crystal; symmetry; case; functional; remark; result
H absorbed interstitially below the TiN(100) surface; -; the most weakly bound atom of an adsorbed layer of 9.8 H atoms/nm² (7 per cell), with the others left on the surface, most stable site up to 2.15 Å deep; rev-vdW-DF2; metastable, as a structure with two adatoms bonded lies lower; "max. host atom displacement (combined effect of all H in the cell) 0.97 angstrom; host deformation energy E_def (per cell, all H atoms combined) 2.94 eV"
(101)-oriented alpha-cristobalite SiO2 with 4.9 Q3 Si-OH surface sites per nm²; -; "gain peak (mostly the C-C stretch of CH3 bonded to C; the higher in wavenumber of 2 such) in the infrared difference spectrum (after less before, reacting groups only, field normal to the surface, 20 cm-1 line width) of the step O-H* + Hf(NEtMe)4 → O-Hf(NEtMe)3* + HNEtMe, 1.6 nm² cell"; r2SCAN+rVV10; "not checked against measurements; the product may have lower forms"; integrated absorption intensity A gained per cell, as for one IR line of equal height 220 km/mol
4H-SiC; P63mc; vanadium (V, which isn't a vacancy) on Si's site next to interstitial H, 4H polytype, charge 0, spin 1, on the quasi-cubic site of Si, about Cs symmetry, nucleus: Si with 4 C at 1.84 to 1.90 Å, 3.15 Å from the atom with the most spin, mean of 2 alike; r2SCAN on HSE06 geometries; -; spin density integrated over the atom's Voronoi cell 0.007 electrons
CoSi2; Fm-3m; randomly placed Sb atoms on Si sites, 12.1 per 100 lattice sites, or 18% of the Si sites, atoms at rest, averaged over directions; LDA + Kubo-Greenwood on PBEsol geometries; the extrapolation to zero broadening is over 20% unsure; "residual electrical resistivity 17.9 μΩ cm; ρ_res/c (c = defect concentration) 1.5 μΩ cm per % of sites"